compound; space group; case; theory; remark; specific surface energy [J m⁻²]
IrRu2Si3(101) surface; P4/mmm, No. 123; thickness t = 11.2 Å; optB86b-vdW; doubtful: it includes the strain energy of another functional's geometry; 1.95